Computed values

N_O point defect close to the interface of amorphous HfO$_{2}$ on amorphous InGa$_{3}$Zn$_{2}$O$_{8}$, depth in a-InGa$_{3}$Zn$_{2}$O$_{8}$ = 2.3 Å, relative to interface 1 / r2SCAN meta-GGA (remark: one site in one model; a metastable level in HSE06; the glass itself may hold the carrier; includes a wider rearrangement of the stack; its depth differs with its charge; the same calculation in HSE06 missed its lab check) / thermodynamic transition level ε(+4/+3) relative to the valence band maximum of amorphous InGa$_{3}$Zn$_{2}$O$_{8}$: 1.49 eV
amorphous ZrF4, reaction Zr* + 4 F* + 4 Hacac(g) → Zr vacancy + Zr(acac)4(g) + 4 HF(g) at a top Zr atom (originally bonded to 6 F), 1.39 nm² cell / RPBE//r²SCAN+rVV10 (remark: r2SCAN+rVV10 missed its lab check on which materials etch; one site of one small amorphous model) / ΔE$_{overall}$ per atom removed: 3.31 eV